Calculations on rock salt TiN [Fm$\bar{3}$m] (+2% biaxial strain in the (110) plane) with PET-MAD-S 1.6 (machine-learned potential) yield an energy difference ΔE with respect to the unstrained lattice of 11.45 meV/atom and a half-trace of the in-plane stress tensor (compression negative) of 9.361 GPa.

Calculations on Sn3Ge3Si2 [Pmm2] (+2% uniaxial strain along [010], other dimensions held) with DFT-PBEsol yield an energy difference ΔE with respect to the unstrained lattice of 3.547 meV/atom and a uniaxial stress (tension positive) of 2.239 GPa.

Calculations on Ba$_3$ZrSn$_2$O$_9$ [P4/mmm] (+0.5% uniaxial strain along [001]) with rigid-ion Morse (force field) yield an energy difference ΔE with respect to the unstrained lattice of 0.276 meV/atom and a uniaxial stress (tension positive) of 1.234 GPa.

Calculations on beta′-MgAg (-1.5% biaxial strain in the (111) plane) with EAM (force field) yield an energy difference ΔE with respect to the unstrained lattice of 4.582 meV/atom and a half-trace of the in-plane stress tensor (compression negative) of -2.543 GPa.

Calculations on SiC [R$\bar{3}$m] (+1.6% uniaxial strain along [11-20], other dimensions held) with MEAM (force field) yield an energy difference ΔE with respect to the unstrained lattice of 2.981 meV/atom and a uniaxial stress (tension positive) of 6.015 GPa.

Calculations on InGaN$_2$ [P$\bar{4}$m2] (+2% uniaxial strain along [100], other dimensions held) with DFT-PBE yield an energy difference ΔE with respect to the unstrained lattice of 4.261 meV/atom and a uniaxial stress (tension positive) of 4.933 GPa.

Calculations on MnCoNi$_2$ [Pmmm] (+1.5% biaxial strain in the (010) plane) with MEAM (force field) yield an energy difference ΔE with respect to the unstrained lattice of 3.086 meV/atom and a half-trace of the in-plane stress tensor (compression negative) of 2.846 GPa.

Calculations on CdAs$_2$O$_6$ [P$\bar{3}$1m] (+1.5% biaxial strain in the (0001) plane) with DFT (LDA) yield an energy difference ΔE with respect to the unstrained lattice of 5.932 meV/atom and a half-trace of the in-plane stress tensor (compression negative) of 5.739 GPa.